Simulation summary

At the r²SCAN level, Li1 O2 Ta1 [P63/mmc, no. 194] shows a highest phonon frequency ω_max of 720 cm⁻¹, a frequency of the uppermost LO branch as q → 0 of 720 cm⁻¹, a mean phonon frequency of 377 cm⁻¹, a Debye temperature θ_D from the average phonon frequency of 723 K, a largest phonon DOS gap of 0 cm⁻¹ and a zero-point energy correction of 70.1 meV atom⁻¹.
According to r2SCAN+rVV10, Cl4 N1 Re1 [I4, no. 79] has a highest phonon frequency ω_max of 1181 cm⁻¹, a frequency of the uppermost LO branch as q → 0 of 1071 cm⁻¹, a mean phonon frequency of 254 cm⁻¹, a Debye temperature θ_D from the average phonon frequency of 488 K, a largest phonon DOS gap of 650 cm⁻¹ and a zero-point energy correction of 47.3 meV atom⁻¹.
At the r2SCAN+U level, BaVOF4 [Fdd2] shows a highest phonon frequency ω_max of 1033 cm⁻¹, a frequency of the uppermost LO branch as q → 0 of 1033 cm⁻¹, a mean phonon frequency of 287 cm⁻¹, a Debye temperature θ_D from the average phonon frequency of 551 K, a largest phonon DOS gap of 382 cm⁻¹ and a zero-point energy correction of 53.4 meV atom⁻¹.
At the r2SCAN+rVV10 level, Bi1 I1 O4 [Pca21, no. 29] shows a highest phonon frequency ω_max of 784 cm⁻¹, a mean phonon frequency of 304 cm⁻¹, a Debye temperature θ_D from the average phonon frequency of 584 K, a largest phonon DOS gap of 100 cm⁻¹, a zero-point energy correction of 56.6 meV atom⁻¹ and a specific heat at constant volume at 298 K of 0.302 J g⁻¹ K⁻¹.
At the r2SCAN+U level, Cs1 F6 Ni2 [Fd-3m, no. 227] (remark: may be too low, without LO-TO splitting) shows a highest phonon frequency ω_max of 529 cm⁻¹.
At the r²SCAN level, Ge3 S12 Sm4 [R3c, no. 161] shows a highest phonon frequency ω_max of 427 cm⁻¹, a frequency of the uppermost LO branch as q → 0 of 427 cm⁻¹, a mean phonon frequency of 207 cm⁻¹, a Debye temperature θ_D from the average phonon frequency of 397 K, a largest phonon DOS gap of 67 cm⁻¹ and a zero-point energy correction of 38.5 meV atom⁻¹.
At the r²SCAN level, Cs2 Ge1 Li2 O4 [P-1, no. 2] shows a highest phonon frequency ω_max of 774 cm⁻¹, a frequency of the uppermost LO branch as q → 0 of 774 cm⁻¹, a mean phonon frequency of 315 cm⁻¹, a Debye temperature θ_D from the average phonon frequency of 605 K, a largest phonon DOS gap of 46 cm⁻¹ and a zero-point energy correction of 58.7 meV atom⁻¹.
At the r2SCAN+U level, Cl2 Cr1 [Pnnm, no. 58] shows a highest phonon frequency ω_max of 357 cm⁻¹, a frequency of the uppermost LO branch as q → 0 of 357 cm⁻¹, a mean phonon frequency of 176 cm⁻¹, a Debye temperature θ_D from the average phonon frequency of 338 K, a largest phonon DOS gap of 29 cm⁻¹ and a zero-point energy correction of 32.8 meV atom⁻¹.
According to r²SCAN, Al4 O7 Sn1 [Pmn21, no. 31] has a highest phonon frequency ω_max of 1013 cm⁻¹, a frequency of the uppermost LO branch as q → 0 of 1013 cm⁻¹, a mean phonon frequency of 454 cm⁻¹, a Debye temperature θ_D from the average phonon frequency of 870 K, a largest phonon DOS gap of 97 cm⁻¹ and a zero-point energy correction of 84.3 meV atom⁻¹.
According to r2SCAN+U, Mg14 O16 Sr1 V1 [Pmmm, no. 47] has a highest phonon frequency ω_max of 811 cm⁻¹, a frequency of the uppermost LO branch as q → 0 of 759 cm⁻¹, a mean phonon frequency of 364 cm⁻¹, a Debye temperature θ_D from the average phonon frequency of 697 K, a largest phonon DOS gap of 0 cm⁻¹ and a zero-point energy correction of 67.6 meV atom⁻¹.
According to r²SCAN, C1 Ta2 [Pbcn, no. 60] has a highest phonon frequency ω_max of 720 cm⁻¹, a mean phonon frequency of 317 cm⁻¹, a Debye temperature θ_D from the average phonon frequency of 608 K, a largest phonon DOS gap of 352 cm⁻¹, a zero-point energy correction of 59.0 meV atom⁻¹ and a specific heat at constant volume at 298 K of 0.159 J g⁻¹ K⁻¹.
According to r²SCAN, Zn3GaAlSe6 [R3] has a highest phonon frequency ω_max of 366 cm⁻¹, a frequency of the uppermost LO branch as q → 0 of 363 cm⁻¹, a mean phonon frequency of 167 cm⁻¹, a Debye temperature θ_D from the average phonon frequency of 321 K, a largest phonon DOS gap of 73 cm⁻¹ and a zero-point energy correction of 31.1 meV atom⁻¹.
At the r²SCAN level, Li1 S1 Se1 Y1 [R3m, no. 160] shows a highest phonon frequency ω_max of 337 cm⁻¹, a frequency of the uppermost LO branch as q → 0 of 336 cm⁻¹, a mean phonon frequency of 171 cm⁻¹, a Debye temperature θ_D from the average phonon frequency of 329 K, a largest phonon DOS gap of 0 cm⁻¹ and a zero-point energy correction of 31.9 meV atom⁻¹.
At the r²SCAN level, B1 K1 Mg1 O3 [P213, no. 198] shows a highest phonon frequency ω_max of 1393 cm⁻¹, a frequency of the uppermost LO branch as q → 0 of 1393 cm⁻¹, a mean phonon frequency of 465 cm⁻¹, a Debye temperature θ_D from the average phonon frequency of 892 K, a largest phonon DOS gap of 364 cm⁻¹ and a zero-point energy correction of 86.4 meV atom⁻¹.
According to r2SCAN+U, Mn2 O8 Sn1 Sr2 [C2/m, no. 12] has a highest phonon frequency ω_max of 679 cm⁻¹, a frequency of the uppermost LO branch as q → 0 of 674 cm⁻¹, a mean phonon frequency of 362 cm⁻¹, a Debye temperature θ_D from the average phonon frequency of 695 K, a largest phonon DOS gap of 0 cm⁻¹ and a zero-point energy correction of 67.4 meV atom⁻¹.
According to r2SCAN+U, Ca2 Mo1 O6 Ta1 [P21/c, no. 14] has a highest phonon frequency ω_max of 805 cm⁻¹, a mean phonon frequency of 339 cm⁻¹, a Debye temperature θ_D from the average phonon frequency of 650 K, a largest phonon DOS gap of 77 cm⁻¹, a zero-point energy correction of 63.1 meV atom⁻¹ and a specific heat at constant volume at 298 K of 0.433 J g⁻¹ K⁻¹.
According to r2SCAN+U+rVV10, O7 V3 [Pmmn, no. 59] has a highest phonon frequency ω_max of 1104 cm⁻¹, a frequency of the uppermost LO branch as q → 0 of 1094 cm⁻¹, a mean phonon frequency of 428 cm⁻¹, a Debye temperature θ_D from the average phonon frequency of 821 K, a largest phonon DOS gap of 151 cm⁻¹ and a zero-point energy correction of 79.6 meV atom⁻¹.
According to r²SCAN, CaFe2P2 [I4/mmm] (remark: may be too low, without LO-TO splitting) has a highest phonon frequency ω_max of 381 cm⁻¹.
At the r2SCAN+U level, Fe1 Ga2 O12 P3 [C2, no. 5] shows a highest phonon frequency ω_max of 1187 cm⁻¹, a frequency of the uppermost LO branch as q → 0 of 1185 cm⁻¹, a mean phonon frequency of 499 cm⁻¹, a Debye temperature θ_D from the average phonon frequency of 956 K, a largest phonon DOS gap of 324 cm⁻¹ and a zero-point energy correction of 92.7 meV atom⁻¹.
According to r²SCAN, Au2 Sr1 [Imma, no. 74] has a highest phonon frequency ω_max of 147 cm⁻¹, a mean phonon frequency of 81 cm⁻¹, a Debye temperature θ_D from the average phonon frequency of 156 K, a largest phonon DOS gap of 0 cm⁻¹, a zero-point energy correction of 15.1 meV atom⁻¹ and a specific heat at constant volume at 298 K of 0.153 J g⁻¹ K⁻¹.
At the r²SCAN level, α-Cu(IO3)2 shows a highest phonon frequency ω_max of 817 cm⁻¹, a frequency of the uppermost LO branch as q → 0 of 817 cm⁻¹, a mean phonon frequency of 335 cm⁻¹, a Debye temperature θ_D from the average phonon frequency of 643 K, a largest phonon DOS gap of 170 cm⁻¹ and a zero-point energy correction of 62.3 meV atom⁻¹.
At the r2SCAN+rVV10 level, Ga1 H1 Rb1 Sb1 [P3m1, no. 156] shows a highest phonon frequency ω_max of 1679 cm⁻¹, a frequency of the uppermost LO branch as q → 0 of 1677 cm⁻¹, a mean phonon frequency of 343 cm⁻¹, a Debye temperature θ_D from the average phonon frequency of 657 K, a largest phonon DOS gap of 821 cm⁻¹ and a zero-point energy correction of 63.7 meV atom⁻¹.
At the r2SCAN+rVV10 level, Ba(SCN)Cl·H2O [Pnma, no. 62] shows a highest phonon frequency ω_max of 3661 cm⁻¹, a frequency of the uppermost LO branch as q → 0 of 3656 cm⁻¹, a mean phonon frequency of 665 cm⁻¹, a Debye temperature θ_D from the average phonon frequency of 1276 K, a largest phonon DOS gap of 1443 cm⁻¹ and a zero-point energy correction of 123.7 meV atom⁻¹.
According to r²SCAN, Al1 Ba1 La1 O4 [P212121, no. 19] has a highest phonon frequency ω_max of 808 cm⁻¹, a frequency of the uppermost LO branch as q → 0 of 808 cm⁻¹, a mean phonon frequency of 323 cm⁻¹, a Debye temperature θ_D from the average phonon frequency of 619 K, a largest phonon DOS gap of 174 cm⁻¹ and a zero-point energy correction of 60.0 meV atom⁻¹.
At the r²SCAN level, Ba2 O6 Sr1 Te1 [R-3, no. 148] shows a highest phonon frequency ω_max of 727 cm⁻¹, a mean phonon frequency of 296 cm⁻¹, a Debye temperature θ_D from the average phonon frequency of 567 K, a largest phonon DOS gap of 134 cm⁻¹, a zero-point energy correction of 55.0 meV atom⁻¹ and a specific heat at constant volume at 298 K of 0.346 J g⁻¹ K⁻¹.
At the r²SCAN level, CuAl [C2/m] shows a highest phonon frequency ω_max of 387 cm⁻¹, a mean phonon frequency of 208 cm⁻¹, a Debye temperature θ_D from the average phonon frequency of 399 K, a largest phonon DOS gap of 0 cm⁻¹, a zero-point energy correction of 38.7 meV atom⁻¹ and a specific heat at constant volume at 298 K of 0.501 J g⁻¹ K⁻¹.
According to r²SCAN, In2 S7 Sn3 [P21/m, no. 11] has a highest phonon frequency ω_max of 322 cm⁻¹, a mean phonon frequency of 170 cm⁻¹, a Debye temperature θ_D from the average phonon frequency of 325 K, a largest phonon DOS gap of 0 cm⁻¹, a zero-point energy correction of 31.5 meV atom⁻¹ and a specific heat at constant volume at 298 K of 0.345 J g⁻¹ K⁻¹.
According to r2SCAN+rVV10, Bi1 H1 O6 Se2 [Cc, no. 9] has a highest phonon frequency ω_max of 3185 cm⁻¹, a frequency of the uppermost LO branch as q → 0 of 3185 cm⁻¹, a mean phonon frequency of 473 cm⁻¹, a Debye temperature θ_D from the average phonon frequency of 907 K, a largest phonon DOS gap of 1863 cm⁻¹ and a zero-point energy correction of 88.0 meV atom⁻¹.
At the r2SCAN+U level, F6 Fe2 Mn1 [P42/mnm, no. 136] shows a highest phonon frequency ω_max of 518 cm⁻¹, a frequency of the uppermost LO branch as q → 0 of 518 cm⁻¹, a mean phonon frequency of 251 cm⁻¹, a Debye temperature θ_D from the average phonon frequency of 482 K, a largest phonon DOS gap of 0 cm⁻¹ and a zero-point energy correction of 46.7 meV atom⁻¹.
At the r²SCAN level, Ca1 La2 S4 [I-42d, no. 122] shows a highest phonon frequency ω_max of 314 cm⁻¹, a frequency of the uppermost LO branch as q → 0 of 314 cm⁻¹, a mean phonon frequency of 174 cm⁻¹, a Debye temperature θ_D from the average phonon frequency of 335 K, a largest phonon DOS gap of 0 cm⁻¹ and a zero-point energy correction of 32.4 meV atom⁻¹.
According to r2SCAN+U, ordered inverse spinel Mg2MnO4 has a highest phonon frequency ω_max of 742 cm⁻¹, a frequency of the uppermost LO branch as q → 0 of 739 cm⁻¹, a mean phonon frequency of 424 cm⁻¹, a Debye temperature θ_D from the average phonon frequency of 814 K, a largest phonon DOS gap of 0 cm⁻¹ and a zero-point energy correction of 78.9 meV atom⁻¹.
At the r²SCAN level, As4 Be1 Sn2 Zn1 [I-4, no. 82] shows a highest phonon frequency ω_max of 503 cm⁻¹, a frequency of the uppermost LO branch as q → 0 of 503 cm⁻¹, a mean phonon frequency of 196 cm⁻¹, a Debye temperature θ_D from the average phonon frequency of 376 K, a largest phonon DOS gap of 204 cm⁻¹ and a zero-point energy correction of 36.4 meV atom⁻¹.